magnesium selenate (Cmcm, orthorhombic), electron carriers
functional: HSE06 + spin-orbit coupling
absolute Seebeck coefficient S(T = 300 K) at doping level N = 1e+18 cm⁻³: -405 μV/K
absolute Seebeck coefficient S(T = 300 K) at doping level N = 1e+19 cm⁻³: -214 μV/K
absolute Seebeck coefficient S(T = 300 K) at doping level N = 1e+20 cm⁻³: -69 μV/K

tin(II) sulfate (P-1, triclinic), p-type carriers
functional: HSE06 + spin-orbit coupling
absolute Seebeck coefficient S(T = 300 K) at doping level N = 1e+18 cm⁻³: 505 μV/K
absolute Seebeck coefficient S(T = 300 K) at doping level N = 1e+19 cm⁻³: 309 μV/K
absolute Seebeck coefficient S(T = 300 K) at doping level N = 1e+20 cm⁻³: 131 μV/K
absolute Seebeck coefficient S(T = 300 K) at doping level N = 1e+21 cm⁻³: 33 μV/K